DFT results

| crystal | system | method | remark | result |
|---|---|---|---|---|
| bare Rh(111) surface | Al atom (in AlCl2; bonded to 2 Cl, and to 3 Rh of the surface) of the adsorbed product of the step AlCl3 → AlCl2* + Cl*, surface coverage 1.01 nm⁻² | r2SCAN+rVV10 | the product may have lower forms | minimum bond distance r_min(Al–Cl) 2.10 Å; longest Al–Cl bond 2.24 Å; min. Al-Rh bond length (to surface) 2.44 Å; d_max(Al–Rh_surf) 2.86 Å; vertical distance above the highest heavy atom of the adsorbate-free surface 2.0 Å |
| 0.25 ML O(fcc)/Ir(111)-(2×2) | Al atom (bonded to 3 Cl, and to O of the surface) of intact adsorbed AlCl3, surface coverage 0.98 nm⁻² | r2SCAN+rVV10 | - | minimum bond distance r_min(Al–Cl) 2.09 Å; longest Al–Cl bond 2.26 Å; length of the Al-O bond to the substrate 1.80 Å; vertical distance above the highest heavy atom of the adsorbate-free surface 1.8 Å |
| OH-terminated 4H-SiC(0001) (one OH per surface Si atom) | Al atom (bonded to 3 Cl, and to 3 O of the surface) of intact adsorbed AlCl3, surface coverage 1.02 nm⁻² | r2SCAN+rVV10 | an idealized termination | minimum bond distance r_min(Al–Cl) 2.22 Å; longest Al–Cl bond 2.23 Å; min. Al-O bond length (to surface) 2.04 Å; d_max(Al–O_surf) 2.05 Å; vertical distance above the highest heavy atom of the adsorbate-free surface 1.3 Å |
| bare NiSi (010) substrate (Pnma axes, b < a, c) | Al atom (in AlCl2; bonded to 2 Cl, and to 2 Si of the surface) of reacted AlMeCl2 (split into AlCl2 (on Ni and Si) and CH3 (on Si)), surface coverage 0.89 nm⁻² | r2SCAN+rVV10 | the thin slab distorts; the surface is metastable, as it has a lower form; other products may be lower | minimum bond distance r_min(Al–Cl) 2.11 Å; longest Al–Cl bond 2.23 Å; min. Al-Si bond length (to surface) 2.45 Å; d_max(Al–Si_surf) 2.53 Å; vertical distance above the highest heavy atom of the adsorbate-free surface 1.8 Å |
| dried amorphous SiO2, with strained, exposed Si and 1.4 free OH per nm² | Al atom (in AlCl2; bonded to 2 Cl, and to 2 O of the surface) of reacted AlCl3 (split into AlCl2 (on O) and Cl (on Si)), coverage 0.69 per nm² | r2SCAN+rVV10 | one small patch, and a learned potential made the glass; the surface is metastable, as it has a lower form; other products may be lower | minimum bond distance r_min(Al–Cl) 2.11 Å; longest Al–Cl bond 2.12 Å; min. Al-O bond length (to surface) 1.73 Å; d_max(Al–O_surf) 1.93 Å; vertical distance above the highest heavy atom of the adsorbate-free surface -0.2 Å |